Computed values

formula; symmetry; method; average volume per atom [A^3/atom]
β-NaFeO2-type magnesium silicon nitride; -; PET-OMat-S (machine-learned potential); 10.9
AlB2N3; P-3m1; rev-vdW-DF2; 10.9